At the r²SCAN level, an O atom (bonded to 1 In and 2 Ga; 3.90 Å from the defect) at interstitial H (charge -1; as H on metal; nearest metals Zn at 1.6 Å, Ga at 1.8 Å, Ga at 2.4 Å, Ga at 2.8 Å and Ga at 2.9 Å) in a-InGaZnO (In:Ga:Zn = 1:4:1) (remark: not checked against measurements; a learned potential made the glass; usually not the lowest form at this charge; includes a lasting rearrangement of the glass; without the cell's charged background, about 0.2 eV higher per unit of positive charge; with the core hole its sign may differ) shows an initial-state O 1s core-level binding energy shift relative to the O average in the defect-free film of -0.03 eV and an initial-state O 1s core-level binding energy shift relative to the same atom in the defect-free structure of -0.04 eV.

According to r2SCAN+rVV10, a surface O atom (bonded to Hf, and to C of the adsorbate; 0.9 Å above the adsorbate-free surface's top heavy atom) beside intact adsorbed CO2 on OH-terminated m-HfO2(001) (7.6 bridging OH nm⁻²) (surface coverage 0.95 nm⁻²) (remark: a bond of the surface opens) has an O-Hf bond distance of 2.14 Å and a d(O–C_ads) of 1.28 Å.

According to r²SCAN, an excess chlorine atom in a-Al60Ti40 (one model cell, saddle point controlling the easiest unbounded migration path, neighbouring Al (2.24 Å) and Ti (2.35, 2.42 Å), no ZPE) (remark: not checked against measurements; for H in metallic glasses such barriers are mostly above the measured ones; a learned potential made the glass) has a per-atom activation energy of the permeation coefficient with Cl2 gas as the reference state of 1.41 eV.

According to transition-state theory with Eckart tunneling on ωB97M-V//ωB97X-D3(BJ), the gas-phase protolysis Rh(EtCp)(chd) + CH3OH → Rh(CH3O)(chd) + EtCpH (EtCpH: 1-ethylcyclopentadiene, chd: 1,3-cyclohexadiene) (remark: this method missed its lab check on rates) has a log₁₀ of the second-order rate constant (cm³ molecule⁻¹ s⁻¹) in the infinite-pressure limit at 100 °C of -33.7, a log₁₀ of the second-order rate constant (cm³ molecule⁻¹ s⁻¹) in the infinite-pressure limit at 200 °C of -29.5, a log₁₀ of the second-order rate constant (cm³ molecule⁻¹ s⁻¹) in the infinite-pressure limit at 300 °C of -26.8 and a log₁₀ of the second-order rate constant (cm³ molecule⁻¹ s⁻¹) in the infinite-pressure limit at 400 °C of -25.0.